Calculated properties

Q: What does rSCAN give for Zr6NiZn (Pm-3, No. 200) (+1.6% strain applied along the [111] axis)?
A: The density of states within about 0.2 eV of the Fermi energy is 1.192 states/eV per atom.